## low-density amorphous structure of InGaZnO4 at 5.53 grams per cubic centimetre, O atom (bonded to 1 In and 2 Ga at 1.84 to 2.18 Å) (the higher in coupling of 2 such), pristine structure from quench run 4
r2SCAN with semicore states results
remark: such values missed their lab check; a learned potential made the glass
¹⁷O C_Q: 5.74 MHz

## amorphous 1:1:4 indium-gallium-zinc oxide, O atom (bonded to 1 Ga and 2 Zn; 3.77 Å from the defect) at interstitial H (charge +1; as a hydroxyl; nearest metals Ga at 2.5 Å, Zn at 2.5 Å, Zn at 2.6 Å, Zn at 2.7 Å and In at 2.8 Å)
r²SCAN results
remark: such values missed their lab check; a learned potential made the glass
¹⁷O C_Q: 4.39 MHz
η_Q: 0.59

## amorphous ternary oxide containing indium and gallium in a mole ratio of 3 to 1, O atom (bonded to 3 In; 3.06 Å from the defect) at an O vacancy (charge +2; the missing O was bonded to 4 In; nearest metals In at 2.0 Å, In at 2.2 Å, In at 2.3 Å, In at 3.0 Å and Ga at 3.2 Å)
LAK on r2SCAN geometries results
remark: such values missed their lab check; a learned potential made the glass; the sign means little, as η is near 1
¹⁷O C_Q: 3.80 MHz

## amorphous 1:1:2 indium-gallium-zinc oxide, O atom (bonded to 1 In, 1 Ga and 1 Zn at 1.79 to 2.13 Å), pristine structure from quench run 2
r²SCAN results
remark: such values missed their lab check; a learned potential made the glass
¹⁷O C_Q: 5.65 MHz
η_Q: 0.34

## amorphous ternary oxide containing gallium and zinc in a mole ratio of 1 to 2, O atom (bonded to 2 Ga and 2 Zn; to 2 Ga and 1 Zn without the defect; 2.70 Å from the defect) at interstitial H (charge -1; as H on metal; nearest metals Zn at 1.6 Å, Zn at 1.8 Å, Ga at 2.8 Å, Ga at 2.9 Å and Ga at 3.1 Å)
HSE06 on r2SCAN geometries results
remark: such values missed their lab check; a learned potential made the glass; usually not the lowest form at this charge
¹⁷O C_Q: 4.25 MHz

## amorphous 2:1:3 indium-gallium-zinc oxide, O atom (bonded to 2 In, 1 Ga and 1 Zn at 1.96 to 2.41 Å), pristine structure from quench run 1
r2SCAN with semicore states results
remark: such values missed their lab check; a learned potential made the glass; the sign means little, as η is near 1
¹⁷O C_Q: 1.65 MHz

## amorphous ternary oxide containing gallium and zinc in a mole ratio of 1 to 1, O atom (bonded to 3 Ga; 2.82 Å from the defect) at interstitial H (charge -1; as H on metal; nearest metals Zn at 1.6 Å, Ga at 2.2 Å, Ga at 2.4 Å, Ga at 2.9 Å and Ga at 3.0 Å)
r²SCAN results
remark: such values missed their lab check; a learned potential made the glass; usually not the lowest form at this charge
¹⁷O C_Q: 6.38 MHz
η_Q: 0.46

## amorphous In-Ga-Zn oxide (In:Ga:Zn = 4:2:3), O atom (bonded to 2 In and 1 Zn; to 2 In and 2 Zn without the defect; 2.75 Å from the defect) at an O vacancy holding one H (charge +1; as H on metal; the missing O was bonded to 3 In; nearest metals In at 2.0 Å, In at 2.5 Å, Zn at 2.8 Å, In at 2.9 Å and In at 3.3 Å)
HSE06 on r2SCAN geometries results
remark: such values missed their lab check; a learned potential made the glass
¹⁷O C_Q: 4.13 MHz

## amorphous 3:1:2 indium-gallium-zinc oxide, O atom (bonded to 2 In and 1 Ga; 3.72 Å from the defect) at interstitial H (charge -1; as H on metal; nearest metals Zn at 1.7 Å, In at 2.0 Å, Ga at 2.9 Å, Zn at 2.9 Å and Zn at 3.2 Å)
r²SCAN results
remark: such values missed their lab check; a learned potential made the glass; usually not the lowest form at this charge
¹⁷O C_Q: 5.00 MHz
η_Q: 0.45

## amorphous In-Ga-Zn oxide (In:Ga:Zn = 2:2:1), O atom (bonded to 1 In and 2 Ga; 3.14 Å from the defect) at interstitial H (charge -1; as H on metal; nearest metals In at 1.7 Å, In at 3.1 Å, In at 3.2 Å, Ga at 3.4 Å and Ga at 3.5 Å)
LAK on r2SCAN geometries results
remark: such values missed their lab check; a learned potential made the glass; usually not the lowest form at this charge; includes a lasting rearrangement of the glass
¹⁷O C_Q: 5.29 MHz

## amorphous 2:1:1 indium-gallium-zinc oxide, O atom (bonded to 2 Ga and 1 Zn at 1.84 to 1.97 Å), pristine structure from quench run 1
LAK on r2SCAN geometries results
remark: such values missed their lab check; a learned potential made the glass
¹⁷O C_Q: 3.54 MHz

## amorphous 4:1:1 indium-gallium-zinc oxide, O atom (bonded to 2 In and 1 Ga at 1.82 to 2.17 Å), pristine structure from quench run 3
LAK on r2SCAN geometries results
remark: such values missed their lab check; a learned potential made the glass
¹⁷O C_Q: 4.72 MHz

## amorphous 1:3:2 indium-gallium-zinc oxide, O atom (neighbours Ga at 1.82 Å (which has 4 O), Zn at 1.87 Å (4 O), Ga at 1.88 Å (3 O); 3.06 Å from the defect) at an O vacancy (charge 0; the missing O was bonded to 3 Ga; nearest metals Ga at 1.4 Å, Ga at 1.7 Å, Ga at 1.9 Å, Zn at 3.5 Å and Zn at 3.5 Å)
r²SCAN results
remark: such values missed their lab check; a learned potential made the glass
¹⁷O C_Q: 4.53 MHz
η_Q: 0.30